Computed values

Formula & Case & Functional & Remark & Log10 of the rate of crossing the barrier in s⁻¹ (from the gas at 1 Torr, per free site, 100 °C) & Log10 of the rate of crossing the barrier in s⁻¹ (from the gas at 1 Torr, per free site, 200 °C) & Log10 of the rate of crossing the barrier in s⁻¹ (from the gas at 1 Torr, per free site, 300 °C) & Log10 of the rate of crossing the barrier in s⁻¹ (from the gas at 1 Torr, per free site, 400 °C) & Log10 of the rate constant of crossing the barrier in s⁻¹ (from the adsorbed state, 100 °C) & Log10 of the rate constant of crossing the barrier in s⁻¹ (from the adsorbed state, 200 °C) \\
\hline
(0001)-oriented α-Al2O3 with a hydroxylated surface, 15.3 bridge-bonded OH per nm² & reaction O-H* + SiCl4 → O-SiCl3* + HCl (first ligand exchange), 1.37 nm² cell & transition-state theory on ωB97M-V//r2SCAN+rVV10 & r2SCAN+rVV10 missed its lab check on barriers & -3.6 & -2.6 & -1.9 & -1.3 & 1.4 & 3.6 \\